Simulation summary

| compound | space group | system | method | result |
|---|---|---|---|---|
| w-BN | - | - | r2SCAN meta-GGA | hole effective mass in the lightest direction 0.81 m₀; hole effective mass in the heaviest direction 1.26 m₀; magnitude of the exchange splitting of the valence band edge 0.00 eV; energy separation to the next band at the valence band maximum 0.00 eV |
| orthorhombic intermetallic Ho₂Ni₂Cu | #71 | (011) surface plane, non-spin-polarized | r2SCAN meta-GGA | WF 2.99 eV |
| trigonal CuGaS₄SrZn | #144 | - | r2SCAN meta-GGA | volume 21.2 A^3/atom |
| monoclinic CoSeTe | #14 | - | r2SCAN meta-GGA | shear modulus G 47 GPa; modulus of elasticity 120 GPa |